CaMgGe [Pnma] by GGA-PBE → elastic shear modulus 38 GPa, elastic modulus 90 GPa
Al3NiTi2 [#194] by GGA-PBE → elastic shear modulus 89 GPa, elastic modulus 216 GPa
Ag3O4 [P21/c] by GGA-PBE → elastic shear modulus 25 GPa, elastic modulus 66 GPa
CdTlAs [Pnma] by r2SCAN+rVV10 → elastic shear modulus 20.3 GPa, elastic modulus 53.6 GPa
Co3Ni3W2 [#194] by r²SCAN → elastic shear modulus 131 GPa, elastic modulus 340 GPa
AlF4Rb [#123] by r2SCAN+rVV10 → elastic shear modulus 38.5 GPa, elastic modulus 97.4 GPa
Ga4Ir2Pt2Y3 [#71] by GGA-PBE → elastic shear modulus 21.6 GPa, elastic modulus 61 GPa
BiCaK [#62] by r2SCAN+rVV10 → elastic shear modulus 13 GPa, elastic modulus 34 GPa
Cs2F6TlY [#225] by r²SCAN → elastic shear modulus 11 GPa, elastic modulus 31 GPa
PdRhY2 [#225] by r²SCAN → elastic shear modulus 34 GPa, elastic modulus 93 GPa
baddeleyite-type NNbO by r²SCAN → elastic shear modulus 123.9 GPa, elastic modulus 321 GPa
famatinite (Cu3S4Sb) by GGA-PBE → elastic shear modulus 26 GPa, elastic modulus 69 GPa
CuNSr [#63] by r²SCAN → elastic shear modulus 27 GPa, elastic modulus 70 GPa
Ge4Ni4Pr3 [#71] by GGA-PBE → elastic shear modulus 39.1 GPa, elastic modulus 104 GPa
Cs2Zr(PO4)2 [P-3m1] by r2SCAN+rVV10 → elastic shear modulus 20 GPa, elastic modulus 53 GPa
GaGeTe [R-3m] by r2SCAN+rVV10 → elastic shear modulus 21 GPa, elastic modulus 52 GPa
KAlMo2O8 [P-3m1] by r²SCAN → elastic shear modulus 30.9 GPa, elastic modulus 75 GPa
Al7NiV2 [#139] by r²SCAN → elastic shear modulus 106 GPa, elastic modulus 253 GPa
Au3Bi2CsK2 [#166] by r2SCAN+rVV10 → elastic shear modulus 12 GPa, elastic modulus 30 GPa
Al2O5Si [#15] by GGA-PBE → elastic shear modulus 138 GPa, elastic modulus 345 GPa [expt.: Al2O5Si (sillimanite, Pnma): shear modulus = 92.9 GPa, Young's modulus = 236 GPa (single crystal, isotropic average)]
Au3N3Ti4 [#166] by r²SCAN → elastic shear modulus 81.8 GPa, elastic modulus 216 GPa
rock-salt ClNa by r²SCAN → elastic shear modulus 17 GPa, elastic modulus 43 GPa [expt.: shear modulus = 15 GPa (300 K), Young's modulus = 40 GPa (rock salt)]
CoLaNiSi2 [#119] by r²SCAN → elastic shear modulus 81 GPa, elastic modulus 199 GPa
B3NaSi [#166] by r²SCAN → elastic shear modulus 74 GPa, elastic modulus 182 GPa